PtGaAlO5 (C2/m)
functional: DFT (r2SCAN)
heat of formation: -1.9 eV atom⁻¹

LaAg5In2 (C2/m)
functional: DFT (r2SCAN)
mean atomic volume: 21 Å3/atom